According to r²SCAN, Mg2Pt6B (P4/mmm) has an ε″ (interband, 3 eV) of 9.3 and an ε″ (interband, 5 eV) of 5.4.
According to r²SCAN, lammerite (Cu3(AsO4)2) (P21/c) has a shortest As–O distance of 1.67 angstrom and a shortest Cu–O distance of 1.90 angstrom.